Within DFT (r2SCAN), the La_{Ta} defect (6-fold site) in Ta₄AlC₃ MAX phase (4.17% La substitution) is found to have a lattice constant a of 3.146 Å, a lattice constant c of 24.39 Å, a mean distance from the doped site to its 6 nearest neighbours of 2.428 Å and a change in volume per atom of 2.364 %.

Within DFT (PBEsol), the (110) face of Ir₃InAl₂ (P4/mmm, #123) (4.2 Å thick layer) is found to have a density of states within about 0.2 eV of the Fermi level of 0.836 states/eV per atom.